ωB97M-V/SMD//B3LYP-D4 predicts that the cleavage of the Si–Si bond in the Si cluster model SiH2(SiH3)-SiH3 by HF in water (plus 2 explicit H2O, etchant conc. 1 M, proceeding associatively) (remark: this method missed its lab check) has an electronic energy change on forming the reactant complex from the isolated reactants of -15.8 kJ mol⁻¹, an E_elec rel. to isolated reactants (TS1, Si-F formation, 2 × H transfer) of 60.5 kJ mol⁻¹, a ΔEel(separated reactants → intermediate adduct) of 60.4 kJ mol⁻¹, an Eel(TS2) − Eel(separated reactants) for Si-Si cleavage and H transfer of 69.0 kJ mol⁻¹ and a relative electronic energy of the product complex (separated reactants set to zero) of -97.0 kJ mol⁻¹.